Calculated properties

With MEAM (force field), we obtain for V (space group Im-3m) (started as R-3m) a structural energy difference ΔE relative to the bcc phase of 0.00 meV atom⁻¹. With HSE06, we obtain for Rb (space group I4/mmm) (remark: doubtful: it includes the strain energy of another functional's geometry) a structural energy difference ΔE relative to the bcc phase of 0.040 meV atom⁻¹.